Simulation summary

K2GeMoN4 (I-4) by r²SCAN → formation energy -0.47 eV per atom